Calculated properties

When SbBrCl6 (space group C2/m) is calculated with optB86b-vdW, the binding energy of chains is 122 meV/Å and the free chain's energy above the lowest solid is 149 meV/Å. When FePO4 (space group I-4) is calculated with r2SCAN+U, the shear modulus is 13 GPa and the Young's modulus is 30 GPa. We ran r2SCAN meta-GGA on LiGaSi2As4 (space group I-4) and found that its energy of formation is -0.32 eV/atom. We ran r2SCAN meta-GGA on TaSiO4 (space group P3) and found that its volume is 14.1 Å³/atom. We ran r2SCAN meta-GGA on Hf2GeO6 (space group P21/c) (no spin) and found that its volume is 10.8 Å³/atom. When AsSe2 (space group P2_1) is calculated with r2SCAN meta-GGA, the volume is 27.5 Å³/atom. When ZnW2O5 (space group R3m) is calculated with r2SCAN meta-GGA (remark: the magnetic order is undecided), the net moment is 0.03 μB/atom. We ran r2SCAN+rVV10 on ScCrTaO7 (space group C2) and found that its energy of formation is -2.70 eV/atom.